Task: estimate the DFT (r2SCAN) result for an O atom (bonded to 3 In and 1 Ga; 3.29 Å from the defect) at an O vacancy (charge 0; the missing O was bonded to 2 In and 1 Ga; nearest metals In at 1.5 Å, In at 2.0 Å, Ga at 2.1 Å, Ga at 3.2 Å and Zn at 3.4 Å) in amorphous In-Ga-Zn-O (In:Ga:Zn = 2:1:2) (remark: such values missed their lab check; a learned potential made the glass).
Answer: quadrupole coupling C_Q of ¹⁷O 3.22 MHz and field-gradient asymmetry η 0.50

Q: What does LAK on r2SCAN geometries give for an O atom (bonded to 2 Ga and 1 Zn at 1.80 to 2.01 Å) in a-GaZnO (Ga:Zn = 2:1) (undefected host, quenched structure no. 3) (remark: such values missed their lab check; a learned potential made the glass)?
A: The quadrupole coupling C_Q of ¹⁷O is 4.25 MHz.